First-principles data

According to HSE06 hybrid DFT, tetragonal CaMg₂F₆ (P4₂/mnm, tetragonal) has a computed band gap of 9.18 eV.